Relaxed structures from a DFT study of an ordered alloy with Pt on 1 of 16 W sites in W (Im-3m); neutral W15Pt cell of symmetry Pm-3m, in tension along [100]

They can include metastable forms, forms that only their symmetry keeps from distorting, and reference structures, such as a clean host or a free molecule. Many lattices were held, and may come from another functional.

The crystal with its guest (W15Pt), relaxed in r2SCAN with the lattice free:
{"group": "Pm-3m", "cell": {"a": 6.333}, "sites": [["Pt", "1a", 0, 0, 0], ["W", "1b", 0.5, 0.5, 0.5], ["W", "3c", 0, 0.5, 0.5], ["W", "3d", 0, 0, 0.5], ["W", "8g", 0.2526, 0.2526, 0.2526]]}

The crystal with its guest (W15Pt), relaxed in r2SCAN with its tensile strain held at 1% and its other strains free:
{"group": "P4/mmm", "cell": {"a": 6.313, "c": 6.396}, "sites": [["Pt", "1a", 0, 0, 0], ["W", "1b", 0, 0, 0.5], ["W", "1c", 0.5, 0.5, 0], ["W", "1d", 0.5, 0.5, 0.5], ["W", "2e", 0, 0.5, 0.5], ["W", "2f", 0, 0.5, 0], ["W", "8r", 0.2525, 0.2525, 0.2528]]}

The crystal with its guest (W15Pt), relaxed in r2SCAN with its tensile strain held at 2.5% and its other strains free:
{"group": "P4/mmm", "cell": {"a": 6.284, "c": 6.491}, "sites": [["Pt", "1a", 0, 0, 0], ["W", "1b", 0, 0, 0.5], ["W", "1c", 0.5, 0.5, 0], ["W", "1d", 0.5, 0.5, 0.5], ["W", "2e", 0, 0.5, 0.5], ["W", "2f", 0, 0.5, 0], ["W", "8r", 0.2523, 0.2523, 0.2532]]}

The crystal with its guest (W15Pt), relaxed in r2SCAN with its tensile strain held at 5% and its other strains free:
{"group": "P4/mmm", "cell": {"a": 6.236, "c": 6.649}, "sites": [["Pt", "1a", 0, 0, 0], ["W", "1b", 0, 0, 0.5], ["W", "1c", 0.5, 0.5, 0], ["W", "1d", 0.5, 0.5, 0.5], ["W", "2e", 0, 0.5, 0.5], ["W", "2f", 0, 0.5, 0], ["W", "8r", 0.2518, 0.2518, 0.2539]]}

The crystal with its guest (W15Pt), relaxed in r2SCAN with its tensile strain held at 7.5% and its other strains free:
{"group": "P4/mmm", "cell": {"a": 6.186, "c": 6.808}, "sites": [["Pt", "1a", 0, 0, 0], ["W", "1b", 0, 0, 0.5], ["W", "1c", 0.5, 0.5, 0], ["W", "1d", 0.5, 0.5, 0.5], ["W", "2e", 0, 0.5, 0.5], ["W", "2f", 0, 0.5, 0], ["W", "8r", 0.2512, 0.2512, 0.2548]]}

The crystal with its guest (W15Pt), relaxed in r2SCAN with its tensile strain held at 10% and its other strains free:
{"group": "P4/mmm", "cell": {"a": 6.132, "c": 6.966}, "sites": [["Pt", "1a", 0, 0, 0], ["W", "1b", 0, 0, 0.5], ["W", "1c", 0.5, 0.5, 0], ["W", "1d", 0.5, 0.5, 0.5], ["W", "2e", 0, 0.5, 0.5], ["W", "2f", 0, 0.5, 0], ["W", "8r", 0.2504, 0.2504, 0.2562]]}

The crystal with its guest (W15Pt), relaxed in r2SCAN with its tensile strain held at 12.5% and its other strains free:
{"group": "P4/mmm", "cell": {"a": 6.075, "c": 7.124}, "sites": [["Pt", "1a", 0, 0, 0], ["W", "1b", 0, 0, 0.5], ["W", "1c", 0.5, 0.5, 0], ["W", "1d", 0.5, 0.5, 0.5], ["W", "2e", 0, 0.5, 0.5], ["W", "2f", 0, 0.5, 0], ["W", "8r", 0.2496, 0.2496, 0.2576]]}

The crystal with its guest (W15Pt), relaxed in r2SCAN with its tensile strain held at 17.5% and its other strains free:
{"group": "P4/mmm", "cell": {"a": 5.948, "c": 7.441}, "sites": [["Pt", "1a", 0, 0, 0], ["W", "1b", 0, 0, 0.5], ["W", "1c", 0.5, 0.5, 0], ["W", "1d", 0.5, 0.5, 0.5], ["W", "2e", 0, 0.5, 0.5], ["W", "2f", 0, 0.5, 0], ["W", "8r", 0.2487, 0.2487, 0.2547]]}

The crystal with its guest (W15Pt), relaxed in r2SCAN with its tensile strain held at 16.25% and its other strains free:
{"group": "P4/mmm", "cell": {"a": 5.985, "c": 7.362}, "sites": [["Pt", "1a", 0, 0, 0], ["W", "1b", 0, 0, 0.5], ["W", "1c", 0.5, 0.5, 0], ["W", "1d", 0.5, 0.5, 0.5], ["W", "2e", 0, 0.5, 0.5], ["W", "2f", 0, 0.5, 0], ["W", "8r", 0.2487, 0.2487, 0.2572]]}

The crystal with its guest (W15Pt), relaxed in r2SCAN with its tensile strain held at 15% and its other strains free:
{"group": "P4/mmm", "cell": {"a": 6.015, "c": 7.282}, "sites": [["Pt", "1a", 0, 0, 0], ["W", "1b", 0, 0, 0.5], ["W", "1c", 0.5, 0.5, 0], ["W", "1d", 0.5, 0.5, 0.5], ["W", "2e", 0, 0.5, 0.5], ["W", "2f", 0, 0.5, 0], ["W", "8r", 0.249, 0.249, 0.2575]]}

The crystal with its guest (W15Pt), relaxed in PBEsol with the lattice free:
{"group": "Pm-3m", "cell": {"a": 6.307}, "sites": [["Pt", "1a", 0, 0, 0], ["W", "1b", 0.5, 0.5, 0.5], ["W", "3c", 0, 0.5, 0.5], ["W", "3d", 0, 0, 0.5], ["W", "8g", 0.2528, 0.2528, 0.2528]]}

The crystal with its guest (W15Pt), relaxed in PBEsol with its tensile strain held at 1% and its other strains free:
{"group": "P4/mmm", "cell": {"a": 6.287, "c": 6.37}, "sites": [["Pt", "1a", 0, 0, 0], ["W", "1b", 0, 0, 0.5], ["W", "1c", 0.5, 0.5, 0], ["W", "1d", 0.5, 0.5, 0.5], ["W", "2e", 0, 0.5, 0.5], ["W", "2f", 0, 0.5, 0], ["W", "8r", 0.2527, 0.2527, 0.2531]]}

The crystal with its guest (W15Pt), relaxed in PBEsol with its tensile strain held at 2.5% and its other strains free:
{"group": "P4/mmm", "cell": {"a": 6.256, "c": 6.464}, "sites": [["Pt", "1a", 0, 0, 0], ["W", "1b", 0, 0, 0.5], ["W", "1c", 0.5, 0.5, 0], ["W", "1d", 0.5, 0.5, 0.5], ["W", "2e", 0, 0.5, 0.5], ["W", "2f", 0, 0.5, 0], ["W", "8r", 0.2525, 0.2525, 0.2534]]}

The crystal with its guest (W15Pt), relaxed in PBEsol with its tensile strain held at 5% and its other strains free:
{"group": "P4/mmm", "cell": {"a": 6.206, "c": 6.622}, "sites": [["Pt", "1a", 0, 0, 0], ["W", "1b", 0, 0, 0.5], ["W", "1c", 0.5, 0.5, 0], ["W", "1d", 0.5, 0.5, 0.5], ["W", "2e", 0, 0.5, 0.5], ["W", "2f", 0, 0.5, 0], ["W", "8r", 0.252, 0.252, 0.2542]]}

The crystal with its guest (W15Pt), relaxed in PBEsol with its tensile strain held at 7.5% and its other strains free:
{"group": "P4/mmm", "cell": {"a": 6.155, "c": 6.78}, "sites": [["Pt", "1a", 0, 0, 0], ["W", "1b", 0, 0, 0.5], ["W", "1c", 0.5, 0.5, 0], ["W", "1d", 0.5, 0.5, 0.5], ["W", "2e", 0, 0.5, 0.5], ["W", "2f", 0, 0.5, 0], ["W", "8r", 0.2513, 0.2513, 0.255]]}

The crystal with its guest (W15Pt), relaxed in PBEsol with its tensile strain held at 10% and its other strains free:
{"group": "P4/mmm", "cell": {"a": 6.1, "c": 6.937}, "sites": [["Pt", "1a", 0, 0, 0], ["W", "1b", 0, 0, 0.5], ["W", "1c", 0.5, 0.5, 0], ["W", "1d", 0.5, 0.5, 0.5], ["W", "2e", 0, 0.5, 0.5], ["W", "2f", 0, 0.5, 0], ["W", "8r", 0.2504, 0.2504, 0.2563]]}

The crystal with its guest (W15Pt), relaxed in PBEsol with its tensile strain held at 15% and its other strains free:
{"group": "P4/mmm", "cell": {"a": 5.976, "c": 7.253}, "sites": [["Pt", "1a", 0, 0, 0], ["W", "1b", 0, 0, 0.5], ["W", "1c", 0.5, 0.5, 0], ["W", "1d", 0.5, 0.5, 0.5], ["W", "2e", 0, 0.5, 0.5], ["W", "2f", 0, 0.5, 0], ["W", "8r", 0.249, 0.249, 0.2563]]}

The crystal with its guest (W15Pt), relaxed in PBEsol with its tensile strain held at 12.5% and its other strains free:
{"group": "P4/mmm", "cell": {"a": 6.039, "c": 7.095}, "sites": [["Pt", "1a", 0, 0, 0], ["W", "1b", 0, 0, 0.5], ["W", "1c", 0.5, 0.5, 0], ["W", "1d", 0.5, 0.5, 0.5], ["W", "2e", 0, 0.5, 0.5], ["W", "2f", 0, 0.5, 0], ["W", "8r", 0.2496, 0.2496, 0.2569]]}

The crystal with its guest (W15Pt), relaxed in RPBE with the lattice free:
{"group": "Pm-3m", "cell": {"a": 6.392}, "sites": [["Pt", "1a", 0, 0, 0], ["W", "1b", 0.5, 0.5, 0.5], ["W", "3c", 0, 0.5, 0.5], ["W", "3d", 0, 0, 0.5], ["W", "8g", 0.2528, 0.2528, 0.2528]]}

The crystal with its guest (W15Pt), relaxed in RPBE with its tensile strain held at 1% and its other strains free:
{"group": "P4/mmm", "cell": {"a": 6.372, "c": 6.456}, "sites": [["Pt", "1a", 0, 0, 0], ["W", "1b", 0, 0, 0.5], ["W", "1c", 0.5, 0.5, 0], ["W", "1d", 0.5, 0.5, 0.5], ["W", "2e", 0, 0.5, 0.5], ["W", "2f", 0, 0.5, 0], ["W", "8r", 0.2527, 0.2527, 0.253]]}

The crystal with its guest (W15Pt), relaxed in RPBE with its tensile strain held at 2.5% and its other strains free:
{"group": "P4/mmm", "cell": {"a": 6.342, "c": 6.552}, "sites": [["Pt", "1a", 0, 0, 0], ["W", "1b", 0, 0, 0.5], ["W", "1c", 0.5, 0.5, 0], ["W", "1d", 0.5, 0.5, 0.5], ["W", "2e", 0, 0.5, 0.5], ["W", "2f", 0, 0.5, 0], ["W", "8r", 0.2525, 0.2525, 0.2534]]}

The crystal with its guest (W15Pt), relaxed in RPBE with its tensile strain held at 5% and its other strains free:
{"group": "P4/mmm", "cell": {"a": 6.292, "c": 6.712}, "sites": [["Pt", "1a", 0, 0, 0], ["W", "1b", 0, 0, 0.5], ["W", "1c", 0.5, 0.5, 0], ["W", "1d", 0.5, 0.5, 0.5], ["W", "2e", 0, 0.5, 0.5], ["W", "2f", 0, 0.5, 0], ["W", "8r", 0.2519, 0.2519, 0.2542]]}

The crystal with its guest (W15Pt), relaxed in RPBE with its tensile strain held at 7.5% and its other strains free:
{"group": "P4/mmm", "cell": {"a": 6.24, "c": 6.872}, "sites": [["Pt", "1a", 0, 0, 0], ["W", "1b", 0, 0, 0.5], ["W", "1c", 0.5, 0.5, 0], ["W", "1d", 0.5, 0.5, 0.5], ["W", "2e", 0, 0.5, 0.5], ["W", "2f", 0, 0.5, 0], ["W", "8r", 0.2512, 0.2512, 0.2551]]}

The crystal with its guest (W15Pt), relaxed in RPBE with its tensile strain held at 10% and its other strains free:
{"group": "P4/mmm", "cell": {"a": 6.184, "c": 7.032}, "sites": [["Pt", "1a", 0, 0, 0], ["W", "1b", 0, 0, 0.5], ["W", "1c", 0.5, 0.5, 0], ["W", "1d", 0.5, 0.5, 0.5], ["W", "2e", 0, 0.5, 0.5], ["W", "2f", 0, 0.5, 0], ["W", "8r", 0.2504, 0.2504, 0.2566]]}

The crystal with its guest (W15Pt), relaxed in RPBE with its tensile strain held at 15% and its other strains free:
{"group": "P4/mmm", "cell": {"a": 6.063, "c": 7.351}, "sites": [["Pt", "1a", 0, 0, 0], ["W", "1b", 0, 0, 0.5], ["W", "1c", 0.5, 0.5, 0], ["W", "1d", 0.5, 0.5, 0.5], ["W", "2e", 0, 0.5, 0.5], ["W", "2f", 0, 0.5, 0], ["W", "8r", 0.249, 0.249, 0.2574]]}

The crystal with its guest (W15Pt), relaxed in RPBE with its tensile strain held at 17.5% and its other strains free:
{"group": "P4/mmm", "cell": {"a": 5.991, "c": 7.511}, "sites": [["Pt", "1a", 0, 0, 0], ["W", "1b", 0, 0, 0.5], ["W", "1c", 0.5, 0.5, 0], ["W", "1d", 0.5, 0.5, 0.5], ["W", "2e", 0, 0.5, 0.5], ["W", "2f", 0, 0.5, 0], ["W", "8r", 0.249, 0.249, 0.2535]]}

The crystal with its guest (W15Pt), relaxed in RPBE with its tensile strain held at 12.5% and its other strains free:
{"group": "P4/mmm", "cell": {"a": 6.125, "c": 7.192}, "sites": [["Pt", "1a", 0, 0, 0], ["W", "1b", 0, 0, 0.5], ["W", "1c", 0.5, 0.5, 0], ["W", "1d", 0.5, 0.5, 0.5], ["W", "2e", 0, 0.5, 0.5], ["W", "2f", 0, 0.5, 0], ["W", "8r", 0.2496, 0.2496, 0.2574]]}
